First-principles data

r²SCAN with HSE06 band edges predicts that a vacant S site (Va_{S}) in CuHg2AlS4 (I-4) (remark: further charges may be stable) has a (2+/0) CTL above the VBM of 0.46 eV and a (2+/0) CTL below the CBM of 0.87 eV.

r²SCAN with HSE06 band edges predicts that interstitial H (H_{i}) in luzonite Ga3AlAs4 (P-43m) has a (+/−) CTL above the VBM of 0.89 eV and a (+/−) CTL below the CBM of 0.77 eV.

r²SCAN with HSE06 band edges gives Li on the Sr site (Li_{Sr}) in double perovskite Sr2InTaO6 a (0/−) CTL above the VBM of 0.95 eV and a (0/−) CTL below the CBM of 4.90 eV.

HSE06 predicts that Mg on the Cu site (Mg_{Cu}) in Cu2Al2TeS3 (C2) (remark: further charges may be stable) has a (+/−) CTL above the VBM of 2.14 eV and a (+/−) CTL below the CBM of 0.24 eV.

r²SCAN with HSE06 band edges gives a vacant Ti site (Va_{Ti}) in Ca4TiN4 (P-1) a (4+/3+) CTL above the VBM of 0.69 eV, a (4+/3+) CTL below the CBM of 1.79 eV, a (3+/2+) CTL above the VBM of 0.81 eV, a (3+/2+) CTL below the CBM of 1.68 eV, a (2+/+) CTL above the VBM of 1.04 eV and a (2+/+) CTL below the CBM of 1.44 eV.

HSE06 gives Mn on the Mg site (Mn_{Mg}) in CaMgSi2O6 (C2/c) a (+/0) CTL above the VBM of 2.17 eV and a (+/0) CTL below the CBM of 4.33 eV.

DD-RSH-CAM predicts that F on the Se site (F_{Se}) in 3R-MoSe2 (site at 0 0 0.25, multiplicity 3, Wyckoff letter a) has a (+/0) CTL above the VBM of 0.66 eV and a (+/0) CTL below the CBM of 0.71 eV.

DD-RSH-CAM predicts that F on the O site (F_{O}) in Ca2ZrTiSi2O10 (P-1) (lattice site 2i, frac. coords [0.39, 0.24, 0.57]) (remark: further charges may be stable) has a (+/0) CTL above the VBM of 4.62 eV and a (+/0) CTL below the CBM of 2.32 eV.

HSE06 gives Cl on the O site (Cl_{O}) in AgNb3O8 (Ibam) (8j site at (0.01, 0.17, 0)) (remark: further charges may be stable) a (+/0) CTL above the VBM of 2.65 eV and a (+/0) CTL below the CBM of 0.38 eV.

r²SCAN with HSE06 band edges gives Se on Zn's site in Zn5SeS4 (I-4m2) (site 4e at 0 0 0.2) a (2+/+) CTL above the VBM of 0.34 eV, a (2+/+) CTL below the CBM of 2.71 eV, a (+/0) CTL above the VBM of 0.78 eV, a (+/0) CTL below the CBM of 2.26 eV, a (0/−) CTL above the VBM of 2.10 eV and a (0/−) CTL below the CBM of 0.94 eV.

r²SCAN with HSE06 band edges gives the Cd self-interstitial (Cd_{i}) in MgCd3O4 (P-43m) (remark: further charges may be stable) a (2+/+) CTL above the VBM of 1.71 eV, a (2+/+) CTL below the CBM of 0.12 eV, a (+/0) CTL above the VBM of 1.80 eV and a (+/0) CTL below the CBM of 0.03 eV.

PBE0 predicts that Al on Hf's site next to Si on Hf's site in HfO2 (Pca21) (remark: the host may rearrange around Al_Hf–Si_Hf(+1); the host may rearrange around Al_Hf–Si_Hf(+2)) has a (2+/+) CTL above the VBM of 1.01 eV.

r²SCAN with HSE06 band edges gives Eu on the Sm site (Eu_{Sm}) in RbSmO2 (R-3m) (remark: Its formation energy is below zero at every Fermi level, so either the crystal takes up this defect in bulk, or a competing phase that would limit it isn't listed; 4f levels left out) a (2+/+) CTL above the VBM of 0.50 eV, a (2+/+) CTL below the CBM of 4.43 eV, a (+/0) CTL above the VBM of 1.11 eV, a (+/0) CTL below the CBM of 3.81 eV, a (0/−) CTL above the VBM of 3.74 eV and a (0/−) CTL below the CBM of 1.19 eV.

r²SCAN with HSE06 band edges gives a vacant K site (Va_{K}) in KAuS5 (Ibam) (crystallographic site 4d, (x, y, z) = (0.5, 0, 0)) (remark: further charges may be stable) a (0/−) CTL above the VBM of 0.62 eV and a (0/−) CTL below the CBM of 2.00 eV.

r²SCAN with HSE06 band edges gives Fe on Sc's site in rock-salt ScN (Fm-3m) a (2+/+) CTL above the VBM of 0.05 eV, a (2+/+) CTL below the CBM of 0.87 eV, a (+/0) CTL above the VBM of 0.12 eV and a (+/0) CTL below the CBM of 0.80 eV.

r²SCAN with HSE06 band edges predicts that a vacant Si site (Va_{Si}) in Ag2MgSiS4 (I-4) (remark: further charges may be stable) has a (2+/+) CTL above the VBM of 0.80 eV, a (2+/+) CTL below the CBM of 2.13 eV, a (+/0) CTL above the VBM of 0.94 eV, a (+/0) CTL below the CBM of 1.99 eV, a (0/2−) CTL above the VBM of 1.17 eV and a (0/2−) CTL below the CBM of 1.76 eV.

HSE06 gives the vacancy (Va_{Se}) in trigonal Se (P3_121) (remark: From another starting structure this defect rearranged the whole cell, so a lower form exists, its energies are upper limits, and its levels may be wrong) a (−/2−) CTL above the VBM of 1.20 eV and a (−/2−) CTL below the CBM of 0.37 eV.

r²SCAN with HSE06 band edges gives Na on Sr's site in strontianite (SrCO3) (Pnma) (remark: further charges may be stable) a (0/−) CTL above the VBM of 1.67 eV and a (0/−) CTL below the CBM of 4.77 eV.

r²SCAN with HSE06 band edges gives interstitial H (H_{i}) in GaAlO3 (Pna2_1) a (+/−) CTL above the VBM of 4.73 eV and a (+/−) CTL below the CBM of 0.56 eV.

r²SCAN with HSE06 band edges predicts that Sb on the Te site (Sb_{Te}) in Ta2O3(TeO3)2 (P2_1/c) (at (0.13, 0.64, 0.82) on a 4e lattice site) has a (0/−) CTL above the VBM of 1.35 eV and a (0/−) CTL below the CBM of 3.33 eV.

HSE06 predicts that a vacant O site (Va_{O}) in BiAsO4 (P2_1/c) (at (0.36, 0.6, 0.03) on a 4e lattice site) has a (2+/0) CTL above the VBM of 2.32 eV, a (2+/0) CTL below the CBM of 2.50 eV, a (0/2−) CTL above the VBM of 3.44 eV and a (0/2−) CTL below the CBM of 1.38 eV.

HSE06 gives Cr on Ga's site in Ag2GaAlS4 (I-4) a (+/0) CTL above the VBM of 0.44 eV, a (+/0) CTL below the CBM of 2.27 eV, a (0/−) CTL above the VBM of 1.55 eV and a (0/−) CTL below the CBM of 1.15 eV.

HSE06 predicts that the H–vacancy complex (H_{i}–Va_{Zr}) in HfZrO4 (Pc) (chemically ordered alloy) (remark: the host may rearrange around v_Zr–H_i(+1); the host may rearrange around v_Zr–H_i(0)) has a (+/0) CTL above the VBM of 1.31 eV and a (+/0) CTL below the CBM of 4.28 eV.

HSE06 predicts that interstitial Cu in alpha-quartz SiO2 (P3221) has a (2+/+) CTL above the VBM of 1.36 eV, a (2+/+) CTL below the CBM of 6.45 eV, a (+/−) CTL above the VBM of 6.16 eV and a (+/−) CTL below the CBM of 1.65 eV.

r2SCAN gives the Zn–Ti complex (Zn_{Al}–Ti_{Al}) in wurtzite AlN (remark: at or just beyond a band edge in HSE06) a (−/2−) CTL above the VBM of 5.10 eV.

DD-RSH-CAM gives a vacant vanadium site (Va_{V}) in BiZn2VO6 (P-1) a (2+/+) CTL above the VBM of 0.93 eV, a (2+/+) CTL below the CBM of 4.25 eV, a (+/2−) CTL above the VBM of 2.71 eV, a (+/2−) CTL below the CBM of 2.47 eV, a (4−/5−) CTL above the VBM of 3.80 eV and a (4−/5−) CTL below the CBM of 1.37 eV.

HSE06 gives interstitial O in scheelite-type SrMoO4 (I41/a) (remark: further charges may be stable) a (+/0) CTL above the VBM of 1.17 eV, a (+/0) CTL below the CBM of 4.07 eV, a (0/−) CTL above the VBM of 3.50 eV, a (0/−) CTL below the CBM of 1.74 eV, a (−/2−) CTL above the VBM of 3.54 eV and a (−/2−) CTL below the CBM of 1.70 eV.

r²SCAN with HSE06 band edges predicts that a vacant Li site (Va_{Li}) in Li8N2Te (I4_1md) (16c site (0.19, 0.25, 0.55)) (remark: further charges may be stable) has a (0/−) CTL above the VBM of 0.65 eV and a (0/−) CTL below the CBM of 2.74 eV.

r²SCAN with HSE06 band edges predicts that P vacancy in BeP2 (C2/c) (site 4e at 0 0.07 0.25) (remark: further charges may be stable) has a (+/0) CTL above the VBM of 0.59 eV, a (+/0) CTL below the CBM of 0.96 eV, a (0/−) CTL above the VBM of 1.41 eV and a (0/−) CTL below the CBM of 0.14 eV.

HSE06 predicts that the Be–Be complex (Be_{Ga}–Be_{Ga}) in β-Ga2O3 (C2/m) (remark: the host may rearrange around Be_Ga–Be_Ga(+1)) has a (+/0) CTL above the VBM of 0.89 eV and a (+/0) CTL below the CBM of 3.29 eV.

r²SCAN with HSE06 band edges predicts that N on the O site (N_{O}) in 9R-BaSiO3 (at (0.5, 0, 0) on a 9e lattice site) has a (+/0) CTL above the VBM of 1.10 eV, a (+/0) CTL below the CBM of 4.21 eV, a (0/−) CTL above the VBM of 1.80 eV and a (0/−) CTL below the CBM of 3.51 eV.

HSE06 gives antisite B on the S sublattice (B_{S}) in CaB4S7 (Pmn2_1) (site 4b, x/a = 0.24, y/b = 0.84, z/c = 0.51) (remark: further charges may be stable) a (−/2−) CTL above the VBM of 3.11 eV, a (−/2−) CTL below the CBM of 0.67 eV, a (2−/3−) CTL above the VBM of 3.75 eV and a (2−/3−) CTL below the CBM of 0.03 eV.